{"formula": "SiO adsorbed on the Mo(111) surface", "xc": "RPBE//rev-vdW-DF2", "remark": "the same calculation in rev-vdW-DF2 missed its lab check on binding energies", "Gibbs free energy change on adsorption (harmonic) at 200 °C and 10 Pa [eV]": -2.42, "Gibbs free energy change on adsorption (harmonic) at 300 °C and 10 Pa [eV]": -2.17, "Gibbs free energy change on adsorption (harmonic) at 400 °C and 10 Pa [eV]": -1.93}
{"formula": "a-Al2O3 (7.2 OH/nm²)", "case": "Cl atom (in HCl, which has no bond to the surface; bonded to H) of reacted PCl3 (split into Cl2P (on O) and HCl (with H from the slab, with no bond to the surface)), coverage 0.90 per nm²", "xc": "r2SCAN+rVV10", "remark": "one small patch, and a learned potential made the glass; the surface is metastable, as it has a lower form; other products may be lower", "Cl–H bond length [angstrom]": 1.29, "height above the topmost non-hydrogen atom of the adsorbate-free surface [angstrom]": 0.8}
{"formula": "tmm adsorbed on Al-terminated RuAl(100)", "case": "tmm: trimethylenemethane", "xc": "RPBE//rev-vdW-DF2", "remark": "the same calculation in rev-vdW-DF2 missed its lab check", "ΔE_form (ref. CH4(g) and H2(g)) [eV]": 3.70}
{"formula": "amorphous mixed oxide of indium, gallium and zinc in the atomic proportions 2:1:1", "case": "O atom (neighbours Ga at 1.98 Å (which has 4 O), In at 2.12 Å (5 O), Zn at 2.15 Å (5 O), In at 2.19 Å (6 O); 3.67 Å from the defect) at interstitial H (charge -1; as H on metal; nearest metals Ga at 1.8 Å, In at 2.0 Å, Zn at 2.5 Å, In at 3.1 Å and Ga at 3.2 Å)", "xc": "HSE06 ΔSCF on r2SCAN geometries", "remark": "not checked against measurements; a learned potential made the glass; usually not the lowest form at this charge; without the cell's charged background, about 0.2 eV higher per unit of positive charge", "O 1s core-level shift (CLS) from the mean O binding energy in the pristine film [eV]": -0.01}
{"formula": "diamond-structure Si (Fd-3m) in which In replaces 0.463% of the atoms (N_In = 2.3×10²⁰ cm⁻³)", "case": "periodic array of neutral dopants, at the undoped r2SCAN lattice, no spin-orbit coupling", "xc": "TASK on r2SCAN geometries", "remark": "not checked against measurements", "EV − EF (undoped host with the same number of holes in jellium) [eV]": 0.133}
{"formula": "indium phosphide", "case": "gold-on-indium substitution, charge -2, no free-carrier scattering, 1e20 defects/cm³", "xc": "PBEsol (partly with r2SCAN force constants) + T-matrix and Boltzmann transport", "remark": "the same calculation in r2SCAN missed its lab check on dopants that give free carriers; the defect's scattering is probably a little low", "LTC at 300 K with the defect modelled solely by changes in interatomic force constants [W m-1 K-1]": 25.5}
{"formula": "gaseous Si(allyl)(OMe)3", "xc": "PBE0-D3(BJ)", "dipole moment of the molecule, μ [D]": 1.21, "highest occupied molecular orbital eigenvalue, ε_HOMO [eV]": -7.02, "computed E_LUMO − E_HOMO [eV]": 6.84, "vibrational zero-point energy [kJ/mol]": 523.9, "standard molar entropy at 298 K [J/(mol K)]": 505, "harmonic frequency of the strongest IR band [cm⁻¹]": 1147}
{"formula": "bare W(110)", "case": "reaction HfCp2Me2 → Hf(C5H5)2Me* + Me* (HfCp2Me2 = bis(cyclopentadienyl)dimethylhafnium) at a full inhibitor layer of butanal (bound by butanal → C4H7O* + ½ H2; 4.0 per nm²), less one molecule per cell,, 1.48 nm² cell", "xc": "r2SCAN+rVV10", "remark": "not checked against measurements; a higher saddle may lie on the way; from a constrained structure, not a true saddle; other bonds change too; the inhibitors move aside, over an unknown barrier; the top may be a constrained point on the way into the layer", "TS energy relative to separated reactants [eV]": -0.40, "change in transition-state energy due to the inhibitor (inhibited − uninhibited, most favorable site on each) [eV]": 2.00}